Ag4AuSnBiSb (I212121); rMS-RPBEl (remark: doubtful: it includes the strain energy of another functional's geometry); ΔH_mix relative to Ag₄AuSnSb₂ (P4̄m2) and Ag₄AuSnBi₂ (P4̄m2): 1.188 meV atom⁻¹